First-principles data

r2SCAN gives SrCa2Cu [P4/mmm, no. 123] a DOS(EF) of 0.49 per eV per atom. r2SCAN + SOC gives La3CuGeS7 [P63, no. 173] an undoped a-axis Seebeck coefficient at 900 K of -576 μV K⁻¹ and a Seebeck coefficient Sc of the undoped material at 900 K of -1135 μV K⁻¹. r2SCAN predicts that Cu4Au2Al [I4/mmm, no. 139] has an Au quadrupolar coupling constant CQ (absolute value) of 235 MHz and a highest ν_NQR(Au) of 119 MHz. r2SCAN with HSE06 band edges predicts that a Mo-on-Bi antisite defect in α-Bi2Mo3O12 (site 4e at 0.09 0.13 0.42) has a transition level ε(-/3-) measured from the VBM of 3.34 eV and a transition level ε(-/3-) measured down from the CBM of 0.34 eV.